{"compound": "La3CoSn", "space_group": "Pm-3m", "system": "-1.6% equibiaxial strain in (111)", "method": "DFT (PBEsol)", "calculated band gap [eV]": 0.00}
{"compound": "In2Al2PBi3", "space_group": "P3m1", "method": "CAM-B3LYP", "calculated band gap [eV]": 1.36}
{"compound": "TaVGa", "space_group": "Imma", "system": "+1% biaxial strain in the (100) plane, other dimensions held", "method": "HSE12s", "calculated band gap [eV]": 0.00}
{"compound": "Pt3Mg", "space_group": "Cmmm", "method": "r²SCAN-L", "calculated band gap [eV]": 0.00}